Computed values

| compound | symmetry | case | functional | remark | result |
|---|---|---|---|---|---|
| Sc$_{2}$TaBiN$_{4}$ | P$\bar{6}$m2 | - | DFT (PBEsol) | - | near-Fermi-level density of states (DOS, window half-width ≈ 0.2 eV) 0.261 states/eV per atom |
| FeB-type YNi | Pnma | - | rSCAN | - | near-Fermi-level density of states (DOS, window half-width ≈ 0.2 eV) 0.700 states/eV per atom |
| TiTaO$_{4}$ | Cmmm | at a pressure of 10 GPa | DFT (PBEsol) | - | near-Fermi-level density of states (DOS, window half-width ≈ 0.2 eV) 0.577 states/eV per atom; largest atomic spin magnetic moment 0.000 Bohr magnetons; spin polarisation of the electronic states near the Fermi level 7.91 % |
| Ba$_{2}$PbSnO$_{6}$ | P4/mmm | +1% [110] uniaxial strain | r2SCAN+D3(BJ) | doubtful: the average over energy may be far from the value at the Fermi level itself, and can even change the other way | near-Fermi-level density of states (DOS, window half-width ≈ 0.2 eV) 0.188 states/eV per atom |
| EuH$_{2}$ | Fm$\bar{3}$m | - | PBE+SOC | doubtful | near-Fermi-level density of states (DOS, window half-width ≈ 0.2 eV) 0.866 states/eV per atom |
| HfZrTi$_{2}$Si$_{4}$ | Pm | +2.25% (010) biaxial strain | DFT (PBEsol) | - | near-Fermi-level density of states (DOS, window half-width ≈ 0.2 eV) 0.326 states/eV per atom; E(ε) − E(0) 13.08 meV per atom; direction-averaged in-plane stress σ$_{ip}$ (positive for tension) 5.790 GPa |
| fcc Sb | Fm$\bar{3}$m | - | DFT (LDA) | - | near-Fermi-level density of states (DOS, window half-width ≈ 0.2 eV) 0.673 states/eV per atom; average v$_{F}$ 14.28 10⁵ m/s |
| PdNiGeSi | Pm | +3.6% shear strain between [100] and [010] | DFT (LDA) | - | near-Fermi-level density of states (DOS, window half-width ≈ 0.2 eV) 0.261 states/eV per atom; E(ε) − E(0) 5.584 meV per atom; τ$_{shear}$ 3.676 GPa |
| Nb4WSi5 | R-3m | - | r2SCAN+SOC | - | near-Fermi-level density of states (DOS, window half-width ≈ 0.2 eV) 0.601 states/eV per atom |
| TiReS2Te2 | P-6m2 | at 1 GPa | rev-vdW-DF2 | - | near-Fermi-level density of states (DOS, window half-width ≈ 0.2 eV) 0.918 states/eV per atom |
| MnIn$_{2}$TiO$_{6}$ | P$\bar{6}$m2 | -2% [11$\bar{2}$0] uniaxial strain | revPBE | doubtful: the average over energy may be far from the value at the Fermi level itself, and can even change the other way | near-Fermi-level density of states (DOS, window half-width ≈ 0.2 eV) 0.338 states/eV per atom; spin polarisation of the electronic states near the Fermi level 25.08 % |
| Rb$_{4}$CuPBr$_{3}$ | P$\bar{6}$m2 | - | DFT (PBEsol) | - | near-Fermi-level density of states (DOS, window half-width ≈ 0.2 eV) 0.234 states/eV per atom; spin polarisation of the electronic states near the Fermi level 9.14 %; largest atomic spin magnetic moment 0.053 Bohr magnetons |